DFT results

1. Pd(001) top electrode / P4mm PbTiO3(001) / SrO-terminated SrRuO3(001) bottom electrode stack under short-circuit conditions, 17 cation planes thick, ending in TiO2, cubic perovskite SrRuO3 and fcc Pd strained to fit the film, abrupt single-domain model, polarized toward the top interface, planes counted from the interface that the polarization points away from: r2SCAN+rVV10 (remark: not checked against measurements) density of states at the Fermi level in cation plane 7 7.9e-07 per eV per cation, density of states at the Fermi level in cation plane 8 2.2e-07 per eV per cation, density of states at the Fermi level in cation plane 9 2.7e-06 per eV per cation, density of states at the Fermi level in cation plane 10 1.5e-06 per eV per cation, density of states at the Fermi level in cation plane 11 5.2e-05 per eV per cation, density of states at the Fermi level in cation plane 12 2.9e-05 per eV per cation